Task: estimate the r2SCAN+D3(BJ) result for VPt$_{2}$S$_{2}$Se$_{4}$ (space group P3m1, no. 156) (no spin).
Answer: V/N 20 Å³ per atom